YScInN3 in P3m1 by GGA-PBE → volume 13 Å³/atom
NbNiSi in #216, at 4.5 GPa by DFT-LDA → volume 14 Å³/atom